Computed values

r2SCAN meta-GGA gives LuCr$_{2}$Zn$_{4}$ (1 0 1) (I4/mmm) a surface energy of 1.65 J/m².
r2SCAN meta-GGA predicts that Na$_{2}$Mg$_{3}$Pb$_{2}$ (0001) (R$\bar{3}$m) has a surface energy of 0.19 J/m².
r2SCAN meta-GGA predicts that the (11-20) surface of Nb3Mn3ZnSi2 (P-6) has a surface energy of 2.35 J/m².
r²SCAN+U gives the (110) surface of Mn2Fe3F13 (Cmmm) (remark: may be polar) a surface energy of 0.48 J/m².
r2SCAN meta-GGA gives the (210) surface of Ta4C3 (P4122) a surface energy of 2.67 J/m².
r2SCAN meta-GGA gives LiTa$_{3}$N$_{4}$ (1 1 0) (Pnnm) a surface energy of 2.34 J/m².
r2SCAN meta-GGA predicts that LiLa$_{3}$HfTiO$_{9}$ (0 0 1) (Pc) has a surface energy of 0.94 J/m².
r2SCAN meta-GGA gives BaSbTe$_{3}$ (0 1 0) (P2$_{1}$/c) a surface energy of 0.19 J/m².
r2SCAN meta-GGA predicts that the (001) surface of LiAl(SeO4)2 (P-4) (remark: may be polar) has a surface energy of 1.12 J/m².
r2SCAN meta-GGA predicts that TiO$_{2}$ (2 1 0) (I$\bar{4}$2d) (remark: perhaps lowered by a distortion) has a surface energy of 0.97 J/m². In the lab, TiO2 (rutile, P42/mnm) shows a mean surface energy of 2.2 J/m² (calorimetry).
r²SCAN+U gives the (010) surface of Mg2VO3 (Ibam) a surface energy of 1.19 J/m².
r²SCAN+rVV10 predicts that NO$_{2}$ (1 0 0) (P1) (remark: may be polar) has a surface energy of 0.31 J/m².
r²SCAN+rVV10 predicts that the (100) surface of LiGeTe2 (P2/m) has a surface energy of 0.25 J/m².
r²SCAN+rVV10 gives SiO$_{2}$ (21$\bar{3}$1) (R$\bar{3}$) a surface energy of 0.73 J/m². As measured, SiO2 (phase not stated) has a mean surface energy of 0.287 J/m².
r2SCAN meta-GGA predicts that Pd$_{2}$GaAs (1 0 0) (Pmn2$_{1}$) has a surface energy of 1.09 J/m².
r2SCAN meta-GGA gives ordered Sn$_{0.5}$Ge$_{0.5}$ (1 1 $\bar{1}$) (C2/m) a surface energy of 0.82 J/m².
r²SCAN+rVV10 predicts that the (1 1 0) surface of Mg$_{2}$(CH$_{2}$O$_{2}$N)(BO$_{3}$) (Ama2) (remark: perhaps lowered by a distortion) has a surface energy of 0.62 J/m².
r2SCAN meta-GGA gives the (100) surface of LiPd2Al (I4/mmm) a surface energy of 1.39 J/m².
r2SCAN meta-GGA gives Pb$_{2}$AlOsO$_{6}$ (2 1 0) (Fm$\bar{3}$m) a surface energy of 1.04 J/m².
r²SCAN+rVV10 predicts that LaCuAl (11$\bar{2}$0) (P$\bar{6}$2m) has a surface energy of 1.32 J/m².
r2SCAN meta-GGA gives γ′-Fe$_{4}$N (1 0 0) (Pm$\bar{3}$m) a surface energy of 1.90 J/m².
r2SCAN meta-GGA gives Ta$_{3}$O (10$\bar{1}$4) (R$\bar{3}$c) a surface energy of 2.23 J/m².
r2SCAN meta-GGA gives the (101) surface of LiAlSnSe4 (I-4) (remark: may be polar) a surface energy of 0.50 J/m².
r2SCAN meta-GGA gives TiRu$_{3}$O$_{8}$ (0 1 0) (Immm) a surface energy of 1.00 J/m².
r2SCAN meta-GGA predicts that W$_{2}$MnB$_{4}$ (0 1 5) (Immm) has a surface energy of 2.11 J/m².
r2SCAN meta-GGA gives Ti$_{2}$MoFe$_{6}$ (1 0 2) (I4$_{1}$/amd) a surface energy of 2.73 J/m².
r²SCAN+rVV10 gives LaMnSbTe (0 0 1) (P4/nmm) a surface energy of 0.47 J/m².
r2SCAN meta-GGA gives hexagonal NiS (11$\bar{2}$0) a surface energy of 0.98 J/m².
r2SCAN meta-GGA predicts that the (0001) surface of FeIr2 (P-3m1) has a surface energy of 1.84 J/m².
r2SCAN meta-GGA gives AlSiTe$_{3}$ (0001) (P$\bar{3}$1m) a surface energy of 0.03 J/m².
r²SCAN+rVV10 predicts that the (210) surface of Cs2KEuF6 (Fm-3m) has a surface energy of 0.40 J/m².
r2SCAN meta-GGA gives the (110) surface of BiGa2OF7 (Imm2) a surface energy of 0.38 J/m².